DFT results

Formula; Space group; Case; Functional; Remark; Result
gas-phase dissociation Si(NMe2)(OMe)3 → Si(OMe)3 + NMe2; -; -; B2GP-PLYP-D3(BJ)//ωB97X-D3(BJ); not checked against measurements; bond dissociation energy at 0 K 4.36 eV
amorphous InGaZnO_x (In/Ga/Zn molar ratio 1/2/1); -; Zn atom (bonded to 4 O at 1.90 to 2.08 Å), defect-free quenched configuration #1; LAK on r2SCAN geometries; "such values missed their lab check; a learned potential made the glass"; ⁶⁷Zn NMR quadrupolar coupling parameter C_Q -21.9 MHz
beta-Si3N4; P63/m; interstitial H, net spin 1 μB at charge 0 and 0 μB at charge -1, in a metastable form at charge -1; DD-r2SCAN; "one charge is never the lowest (negative U); other motions may carry the capture; one vibration describes it poorly; such barriers missed their lab check, and real ones can be far lower"; Marcus activation energy for electron capture by the defect in charge state 0 0.31 eV
surface reaction CF3C(O)2CHC(CF3)O_ads → CHC(CF3)O_ads + CF3C(O)O_ads over Ir(211); -; -; harmonic transition-state theory on rev-vdW-DF2; this method missed its lab check on barriers; "log₁₀ of the forward rate constant k_f (s⁻¹) at 200 °C 8.5; log₁₀ of the forward rate constant k_f (s⁻¹) at 300 °C 9.3; log₁₀ of the forward rate constant k_f (s⁻¹) at 400 °C 9.8; 300 °C reverse rate constant per site at unit coverages, log10(k/s⁻¹) -3.7"
the reaction N(CH3)2* → CH3NCH2* + H* on Al/Sc-terminated Al3Sc(111); -; -; harmonic transition-state theory on rev-vdW-DF2; this method missed its lab check on barriers; "log₁₀ of the forward rate constant k_f (s⁻¹) at 200 °C 6.2; log₁₀ of the forward rate constant k_f (s⁻¹) at 300 °C 7.3; log₁₀ of the forward rate constant k_f (s⁻¹) at 400 °C 8.2; 300 °C reverse rate constant per site at unit coverages, log10(k/s⁻¹) 2.5"
amorphous-phase AlN; -; reaction Al-N + HF → Al-F + H-N of one molecule with one Al-N bond, at one 2.09 Å bond chosen for a low-lying TS, where the attacked Al has 4 N neighbors and the leaving N has 4 Al, at 107°, 107° and 130° to the bond; rev-vdW-DF2 on r2SCAN+rVV10 geometries; "the same calculation in r2SCAN+rVV10 missed its lab check on reaction energies; a learned potential made the glass; other bonds change too; the search is unsure in glasses with a metal; the molecule falls apart with no barrier"; ΔE_rxn (vs. free molecule + empty glass, negative = favourable) -1.70 eV
threefold-coordinated Si atom with one dangling bond and three N neighbours, near the interface between Si3N4 and the polar faces of GaN; -; 1.0 Å into the amorphous Si3N4 from interface 2, the N face, (000-1), of GaN against Si3N4, total charge 0, reaction: Si-H + H′2 → Si-H′ + HH′; RPBE; "one path at one site in one model; not checked against measurements"; "E(initial) w.r.t. isolated passivated site (q = 0) + gas-phase H2 1.23 eV; relative energy of the transition structure (zero: neutral passivated defect alone + gaseous H2) 2.87 eV; energy of the final configuration relative to an isolated uncharged passivated centre and one H2 molecule in vacuum 0.52 eV"
HfO2 on SiO2 (both amorphous); -; "regular Hf atom (as a self-trapping site) (charge -1; spin moment 1 μB; 2.0 Å into the amorphous HfO2 from the interface; nearest its centre are Hf at 0.0 Å, O at 2.1 Å and O at 2.1 Å) in a stack"; PBEsol on HSE06 geometries; "atoms' shifts narrowly missed their lab check; one small model of the interface; includes a wider rearrangement of the stack"; "initial-state shift in the 2p binding energy of one silicon atom caused by the defect centered 3.4 Å away 0.05 eV; initial-state shift in the 1s binding energy of one oxygen atom caused by the defect centered 3.4 Å away -0.26 eV; initial-state shift in the 4f binding energy of one hafnium atom caused by the defect centered 3.5 Å away -0.32 eV; initial-state shift in the 1s binding energy of one oxygen atom caused by the defect centered 3.5 Å away -0.16 eV; initial-state shift in the 1s binding energy of one oxygen atom caused by the defect centered 3.7 Å away -0.18 eV"
amorphous indium zinc oxide (1:5 In:Zn) with one O replaced by F; -; site: O, original coordination: 4 Zn (1.94, 1.94, 2.03, 2.14 Å); DD-PBE0; "a learned potential made the glass; not checked against measurements; one site in one model"; "energy of the oxygen vacancy filling reaction with half a molecule of F2 (defect charge 0 unfilled and +1 filled, Fermi level at the conduction band minimum, negative if favoured) -4.50 eV; energy of the oxygen vacancy filling reaction with half a molecule of F2 (defect charge +2 unfilled and +1 filled, Fermi level at the conduction band minimum, negative if favoured) -4.35 eV"
additional Mg atom in carbon-doped oxide (SiCOH) with one methyl per Si atom; -; total charge +1, E_F halfway between the band edges, sample mean over cells with the metal at each cell's lowest-energy site; r2SCAN+rVV10 on r2SCAN geometries; "not checked against measurements; the glass is a bond-switching model"; "solution energy relative to bulk Mg 0.85 eV; formation energy with μ_Mg set to the energy of an isolated Mg atom -0.97 eV"
gaseous GaH2(OtBu); -; -; PBE0-D3(BJ); -; "dipole moment 1.12 D; E(HOMO) -7.75 eV; calculated E_LUMO − E_HOMO 6.57 eV; ZPE correction to the electronic energy 365.4 kJ mol⁻¹; standard molar entropy at 298 K 379 J/(mol K); harmonic wavenumber of the strongest infrared band 733 cm-1"
Si_Mo in free-standing monolayer 2H-MoSe2; -; -; r2SCAN+rVV10; "a lower bound, as the guest's own compounds aren't counted; not checked against measurements"; "formation energy at q = 0 under molybdenum-rich conditions with diamond-cubic silicon as the Si source 3.75 eV; formation energy at q = 0 under selenium-rich conditions with diamond-cubic silicon as the Si source 1.70 eV"